With ωB97M(2) with measured sublimation enthalpies, we obtain for the reaction Rh(CH2CHCHCH2)Cp(g) + 1/2 CH3CH(CH3)OH(g) → Rh(s) + CpH(g) + 1/2 CH3C(CH2)OH(g) + CH2CHCHCH2(g) (remark: the same calculation in ωB97M-V missed its lab check) a reaction enthalpy at 298 K of 0.82 eV.

Calculations on the reaction MoOF4(g) + 1/2 (CH3)2NNH2(g) → Mo(s) + CO(g) + 1/2 N2(g) + 4 HF(g) with ωB97M(2) with measured sublimation enthalpies (remark: the same calculation in ωB97M-V missed its lab check) yield a reaction enthalpy at 298 K of 1.16 eV.

Calculations on the reaction Ru(C6H6)(chd)(g) + 24 H2O(g) → Ru(s) + 12 CO2(g) + 31 H2(g) (chd: 1,3-cyclohexadiene) with ωB97M-V with measured sublimation enthalpies (remark: this method missed its lab check) yield a reaction enthalpy at 298 K of 8.80 eV.

With CCSD(T) with measured sublimation enthalpies, we obtain for the reaction IrCp(CO)2(g) + 5 (CH3)2NNH2(g) → Ir(s) + 5 CH3NCH2(g) + 5 HCN(g) + 2 CO(g) + 15/2 H2(g) a reaction enthalpy at 298 K of 6.22 eV.